Calculated properties

We ran PBE on a sheet of NiSe (+1% biaxial strain in its plane) and found that its density of states within about 0.2 eV of the Fermi level is 1.285 states/eV per atom, its energy relative to the unstrained cell is 0.512 meV/atom and its mean in-plane stress, positive in tension is 0.381 N/m.

We ran PBEsol on Ni3Sb in P63/mmc and found that its density of states within about 0.2 eV of the Fermi level is 0.777 states/eV per atom.

When orthorhombic NaCuH2S2 in Pccm, No. 49 (+0.5% (010) biaxial strain) is calculated with r2SCAN (remark: doubtful), the hole mass (harmonic mean over directions) is 1.666 m_e.

When orthorhombic VSnS4 in Cmmm, No. 65 is calculated with LDA (VWN), the density of states within about 0.2 eV of the Fermi level is 0.473 states/eV per atom, the spin polarisation near the Fermi level is 57.13 % and the largest spin moment on one atom is 0.944 μB.

We ran r2SCAN on orthorhombic ordered In1.5Al0.5NP in Cmm2, No. 35 and found that its lattice constant a is 7.425 Å, its lattice constant b is 7.639 Å, its lattice constant c is 5.273 Å, its density is 5.123 g/cm³ and its mean distance to the nearest neighbour is 2.159 Å.

We ran r2SCAN on hexagonal ordered Ge0.5Si0.5O2 in P6_3, No. 173 (P = 9 GPa) and found that its volume is 14.2 Å³/atom.

We ran PBE+U on triclinic SrNi2Cr2O8 in P1, No. 1 and found that its net magnetic moment is 0.46 μB/atom.

We ran PBE+U on triclinic Cd3Mn2O5 in P-1, No. 2 and found that its largest spin moment on one atom is 4.600 μB.